Simulation summary

tetragonal Fe₂SSe [P4mm], sheet, 3L by GGA-PBE (remark: doubtful) -> density of states within about 0.2 eV of the Fermi level 0.632 states/eV per atom
Zr [Fm-3m], (001) surface, 8.9 Å film by GGA-PBEsol -> density of states within about 0.2 eV of the Fermi level 1.798 states/eV per atom
tetragonal Fe₂CoNi [P4/mmm], (1 1 0) surface, 8.1 Å slab by AM05 (remark: doubtful: the cells may differ in a second way, such as a distortion that only some of them made, so their differences needn't come from the stated change) -> density of states within about 0.2 eV of the Fermi level 0.832 states/eV per atom, spin polarisation near the Fermi level -62.01 %, largest spin moment on one atom 2.945 μB
NbBiCl [P3m1], sheet, 1 layer by rev-vdW-DF2 -> density of states within about 0.2 eV of the Fermi level 0.563 states/eV per atom
hexagonal TaGe₂ [P6₂22], (0001) surface, 6.8 Å slab by GGA-PBE -> density of states within about 0.2 eV of the Fermi level 0.950 states/eV per atom
AuAlTe2 [R3m], (11-20) surface, 6.7 Å film by GGA-PBEsol -> density of states within about 0.2 eV of the Fermi level 0.285 states/eV per atom
AgPb, (110) film, around 13 Å in thickness by r²SCAN -> density of states within about 0.2 eV of the Fermi level 0.372 states/eV per atom
cubic TaNb₃ [Fm3̄m], (1 1 0) surface, 9.3 Å slab by GGA-PBEsol -> density of states within about 0.2 eV of the Fermi level 1.275 states/eV per atom
rutile-type IrO₂, (0 0 1) surface, 8.0 Å slab by GGA-PBE -> density of states within about 0.2 eV of the Fermi level 0.887 states/eV per atom
TaNbN2 [P-3m1], (10-10) surface, 10.1 Å film by GGA-PBE -> density of states within about 0.2 eV of the Fermi level 0.360 states/eV per atom
rhombohedral Li₃Ga₂ [R3̄m], (0001) surface, 13.8 Å slab by revPBE (remark: doubtful) -> density of states within about 0.2 eV of the Fermi level 0.369 states/eV per atom
rhombohedral CaZrBi₂ [R3̄m] by GGA-PBE -> density of states within about 0.2 eV of the Fermi level 0.279 states/eV per atom, mean Fermi velocity 5.475 10⁵ m/s
Co₂B, (101) film, around 8 Å in thickness by optB88-vdW -> density of states within about 0.2 eV of the Fermi level 1.221 states/eV per atom, spin polarisation near the Fermi level -57.11 %, largest spin moment on one atom 1.167 μB
TiTaC2 [P4/mmm] by DFT-LDA -> density of states within about 0.2 eV of the Fermi level 0.305 states/eV per atom, mean Fermi velocity 6.676 10⁵ m/s
trigonal NbS₂ [P3̄m1], sheet, 3L by rSCAN -> density of states within about 0.2 eV of the Fermi level 0.545 states/eV per atom
orthorhombic Nb₂WCN₂ [Amm2], (0 1 0) surface, 8.8 Å slab by GGA-PBEsol -> density of states within about 0.2 eV of the Fermi level 0.476 states/eV per atom
ZrNbZn2 [Amm2] by optB88-vdW -> density of states within about 0.2 eV of the Fermi level 1.148 states/eV per atom, mean Fermi velocity 2.789 10⁵ m/s
CrSn₂, (0001) film, approximately 7 Å thick, with W on the outermost Cr sites by GGA-PBEsol (remark: doubtful) -> density of states within about 0.2 eV of the Fermi level 0.788 states/eV per atom
rhombohedral Li₃InGa [R3m] by GGA-PBE -> density of states within about 0.2 eV of the Fermi level 0.198 states/eV per atom
rock-salt SnSb by GGA-PBE (remark: doubtful) -> density of states within about 0.2 eV of the Fermi level 0.433 states/eV per atom
CoFe, (100) film, approximately 8 Å thick, with Mn on the outermost Fe sites by GGA-PBE -> density of states within about 0.2 eV of the Fermi level 0.860 states/eV per atom, largest spin moment on one atom 3.772 μB
NiH [Fm-3m] by BLYP (remark: doubtful) -> density of states within about 0.2 eV of the Fermi level 0.447 states/eV per atom
orthorhombic HfTiGe₂ [Amm2], (0 1 0) surface, 3.8 Å slab by vdW-DF2 -> density of states within about 0.2 eV of the Fermi level 1.267 states/eV per atom
HfPtGe2 [Pmn21] by GGA-PBEsol -> density of states within about 0.2 eV of the Fermi level 0.366 states/eV per atom